First-principles data

Formula & Symmetry & Case & Functional & Remark & Relative energy vs. Pm ordering [meV atom⁻¹] \\
\hline
monoclinic Hf2CN & P2/m, No. 10 & - & optB86b-vdW & doubtful: it includes the strain energy of another functional's geometry & -6.176 \\
orthorhombic AlInGa2P3As & Imm2, No. 44 & - & rSCAN & doubtful: it includes the strain energy of another functional's geometry & -0.385 \\
Ga3AlSb4 & P1 & Cm order with 42% unlike pairs & HSE06 & doubtful: it includes the strain energy of another functional's geometry & 0.010 \\
monoclinic W2NbCN2 & Cm, No. 8 & Cm chemical order, 56% hetero-pairs & PET-OMat-S (machine-learned potential) & - & -3.879 \\